Calculated properties

wurtzite ZnO, In substituting for Zn paired with a vacant Zn site, charge 0, spin 1/2, about C1 symmetry, nucleus: Zn with 4 O at 1.94 to 2.00 Å, 2.0 Å from the atom with the most spin / PBEsol on HSE06 geometries / quadrupole coupling eQVzz/h of ⁶⁷Zn 11.5 MHz / net spin on the atom (in its Voronoi cell) 0.013 electrons
gaseous hydrogen selenide (H2Se), Se atom (bonded to 2 H), molecule in isolation / PBEsol ΔSCF on r²SCAN+rVV10 geometries (remark: its lab check passed, but lacked some of these elements; its calibration, in a metal, may not carry over) / core-level Se 3d5/2 binding energy (from the vacuum level, calibrated to one measured line) 62.21 eV
ZnGaInO₄ (P2/m), N substituting for O, Ga and Zn ordered in rows, charge +1, spin 1, on the O site with 2 Ga and 2 Zn at a mean 1.99 Å, about Cs symmetry, nucleus: Ga with 4 O at 1.84 to 1.88 Å, 2.67 Å from the atom with the most spin / PBEsol on HSE06 geometries (remark: this charge is never the stable one) / quadrupole coupling eQVzz/h of ⁶⁹Ga -8.25 MHz / net spin on the atom (in its Voronoi cell) 0.002 electrons
amorphous oxide of In and Zn in the atomic ratio 1:1, In atom (with a share of the trapped electrons; neighbours O at 2.06, 2.20, 2.43 and 2.46 Å; nearest metal Zn at 2.79 Å; 1.67 Å from the defect) at an O vacancy (charge 0; the missing O was bonded to 1 In and 3 Zn; nearest metals In at 1.7 Å, Zn at 1.7 Å, Zn at 1.7 Å, Zn at 2.6 Å and Zn at 3.3 Å) / r²SCAN ΔSCF (remark: not checked against measurements; a learned potential made the glass) / core-level In 3d binding-energy shift (relative to its element's mean in the defect-free film) -0.10 eV
amorphous SiO₂ with a surface OH density of 4.1 nm⁻², etch step (*O)3SiCl + HCl(g) → (*O)2SiCl2 + *OH (HCl breaking the Si-O back bond), reaction site: Si, initial bonds to O: 1.61, 1.62 and 1.64 Å, to Cl: 2.04 Å, bond broken: 1.64 Å, cell area: 1.45 nm² / HSE06-D3(BJ)//r²SCAN+rVV10 with a CCSD(T) cluster correction (remark: r2SCAN+rVV10 missed its lab check on barriers; one patch of a glass that a learned potential made; one site of one small amorphous model; the reference surface relaxed to a lower form; the surface is metastable, as it has a lower form) / activation barrier (from the adsorbed state) 1.55 eV / transition-state energy (relative to the separated reactants) 1.10 eV / reverse barrier 1.63 eV
cubic BAs (F-43m), interstitial H / hybrid DFT (HSE06) (remark: not checked against measurements) / transition level above valence band (+1/0) 0.70 eV / transition level below conduction band (+1/0) 1.13 eV / transition level above valence band (0/-1) 0.97 eV / transition level below conduction band (0/-1) 0.86 eV
non-polar orthorhombic (Pbcn) HfO2 with Y on 6.25% of the cation sites, compensating vacancies on 1.56% of the O sites and uncompensated vacancies on 3.12% of the O sites, zero stress, one Hf₃₀Y₂O₆₁ special quasirandom structure (SQS) / HSE06 on r²SCAN+rVV10 geometries (remark: not checked against measurements; an electronic state is unsure) / highest filled level relative to the polar Pca21 phase's (aligned at the anions) 0.03 eV / lowest empty level relative to the polar Pca21 phase's (aligned at the anions) -0.05 eV
3C-SiC (F-43m), Ru on C's site, neutral / r²SCAN + T-matrix and Boltzmann transport (remark: this method missed its lab check; may not be converged in the phonon mesh; rough, as it's largely extrapolated to long waves) / lattice thermal conductivity at 300 K (1e21 defects/cm³) 62.2 W/(m K)
amorphous Si3N4 with 4.3 NH2 and 4.3 NH per nm², reaction N-H* + Ru(EtCp)2 → N-Ru(EtCp)* + EtCpH (Ru(EtCp)2 = bis(ethylcyclopentadienyl)ruthenium) at a full inhibitor layer of acetic acid (bound by AcOH + NH2* → C2H3O2* + NH3; 4.3 per nm²), 1.16 nm² cell, gas at 10 Pa / transition-state theory on r²SCAN+rVV10 (remark: not checked against measurements; a spectator ligand has slipped on or left its metal; its edge-sharing tetrahedra may be unusually reactive; one patch of a glass that a learned potential made; the slab has a lower form; with estimated vibrations) / log10 of the net rate per site in s⁻¹, ignoring competing reactions (150 °C) -27.3 / log10 of the net rate per site in s⁻¹, ignoring competing reactions (250 °C) -22.3 / log10 of the net rate per site in s⁻¹, ignoring competing reactions (350 °C) -19.0
the gas-phase dissociation MoO2Cl2(AsH3)⁻ (in loosely held pieces) → MoO2Cl(AsH3) + Cl⁻ / ωB97M-V//ωB97X-D3(BJ) (remark: not checked against measurements) / dissociation energy at 0 K 2.57 eV
gaseous CHI2, name: diiodomethyl radical / ωB97M-V//ωB97X-D3(BJ) (remark: not checked against measurements) / vertical ionization energy 7.84 eV / vertical electron affinity 0.98 eV / adiabatic electron affinity 1.90 eV / anion vertical detachment energy 2.79 eV
dissociative electron ionisation of an isolated CHFBrI molecule into CHFI⁺, atomic bromine and 2 outgoing electrons / ωB97M-V//ωB97X-D3(BJ) / thermochemical threshold energy at 0 K 10.77 eV
bare Ag(111), ordered monolayer of the thiol C4H10S (R-SH → RS* + ½ H2, R = butyl), 4.63 molecules per nm², 1 per cell / BEEF-vdW on rev-vdW-DF2 geometries (remark: not checked against measurements) / work function of the uncoated surface 4.64 eV
hexagonal GaN, Ge substituting for Ga paired with a vacant Ga site, charge -2, atom: N with 1 Ge at 1.79 Å and 2 Ga at 1.88 Å, 1.8 Å from the defect / HSE06 ΔSCF on r²SCAN geometries (remark: such values missed their lab check) / core-level N 1s binding-energy shift (relative to the perfect crystal) -1.45 eV
amorphous In-Ga-Zn oxide (In:Ga:Zn = 3:1:2), In atom (bonded to 6 O; to 5 O without the defect; 3.40 Å from the defect) at an O vacancy (charge +2; the missing O was bonded to 2 In and 1 Zn; nearest metals Zn at 2.0 Å, In at 2.3 Å, In at 2.6 Å, Ga at 3.2 Å and Zn at 3.3 Å) / DFT (r2SCAN) (remark: not checked against measurements; a learned potential made the glass; without the cell's charged background, about 0.2 eV higher per unit of positive charge; with the core hole its sign may differ) / initial-state In 1s binding-energy shift (relative to its element's mean in the defect-free film) 0.20 eV / initial-state In 1s binding-energy shift (relative to the same atom without the defect) 0.39 eV
e + Ag(N₂) → N₂+ + Ag- + e (ion-pair production, gas phase) / r²SCAN-D4//ωB97X-D3(BJ) (remark: not checked against measurements) / thermochemical threshold energy at 0 K 14.36 eV